With PBEsol ΔSCF on r²SCAN+rVV10 geometries, we obtain for a surface Zn atom (bonded to 3 O; 1.4 Å below the adsorbate-free surface's top heavy atom) beside reacted H2O (split into OH (on Ga and In) and H (on O)) on bare, unpassivated amorphous InGaZnO4 (areal coverage of 0.86 per square nanometer) (remark: its lab check passed, but had no case like this; one small patch, and a learned potential made the glass; other products may be lower) a Zn 2p3/2 chemical shift referenced to the substrate's own Zn 2p3/2 line of 1.05 eV.